Simulation summary

| Compound | Space group | Method | Bulk modulus K [GPa] |
|---|---|---|---|
| Zr3TaSi2 | Fmm2 | r2SCAN | 152 |
| orthorhombic Sn₃SrSb₄ | #62 | r2SCAN+rVV10 | 35 |
| SmOBr | P4/nmm | r2SCAN+rVV10 | 40 |
| tetragonal GaCuTi₆ | #123 | r2SCAN | 115 |